DFT results

| compound | symmetry | system | theory | result |
|---|---|---|---|---|
| orthorhombic HfSi$_{2}$O$_{6}$ | C222 | at 5 GPa | r2SCAN meta-GGA | maximum distance from O to its first-shell neighbors 1.604 Å; ΔV/V -4.461 % |
| wolframite-type FeWO$_{4}$ | - | +0.75% biaxial strain in the (001) plane | r2SCAN meta-GGA | maximum distance from O to its first-shell neighbors 2.128 Å; lattice strain perpendicular to the (001) planes -0.553 % |
| triclinic C$_{5}$H$_{6}$N$_{2}$O$_{4}$ | P-1 | +2% biaxial strain in the (010) plane | HSE06+D3 | maximum distance from O to its first-shell neighbors 1.261 Å |
| orthorhombic Cu$_{2}$O | Imma | - | r2SCAN meta-GGA | maximum distance from O to its first-shell neighbors 1.870 Å |
| orthorhombic GaVO$_{4}$ | Cmcm | -1.5% uniaxial strain along [100] | HSE06 hybrid DFT | maximum distance from O to its first-shell neighbors 2.003 Å; strain averaged over the two transverse directions 0.575 % |
| moganite (SiO2) | C2/c | -1.6% biaxial strain in the (010) plane | r2SCAN meta-GGA | maximum distance from O to its first-shell neighbors 1.621 Å; lattice strain perpendicular to the (010) planes 0.091 % |
| LTO La$_{2}$NiO$_{4}$ | - | at 5 GPa | DFT (PBEsol) | maximum distance from O to its first-shell neighbors 2.324 Å; ΔV/V -3.067 % |
| monoclinic C$_{8}$H$_{7}$NO$_{2}$ | P2$_{1}$ | - | r²SCAN+D3(BJ) | maximum distance from O to its first-shell neighbors 1.229 Å |
| BaGa4O7 | Pmn21 | - | HSE06 hybrid DFT | maximum distance from O to its first-shell neighbors 1.892 Å |
| monoclinic O | C2/m | at 3 GPa | r²SCAN+D3(BJ) | maximum distance from O to its first-shell neighbors 1.221 Å; ΔV/V -11.19 % |
| orthorhombic CaCdCu$_{4}$O$_{6}$ | Pmm2 | +1% biaxial strain in the (001) plane | r2SCAN meta-GGA | maximum distance from O to its first-shell neighbors 2.040 Å; lattice strain perpendicular to the (001) planes -1.288 % |
| orthorhombic YBO$_{2}$Se | Cmc2$_{1}$ | +1.2% uniaxial strain along [010] | HSE06 hybrid DFT | maximum distance from O to its first-shell neighbors 1.388 Å; strain averaged over the two transverse directions -0.195 % |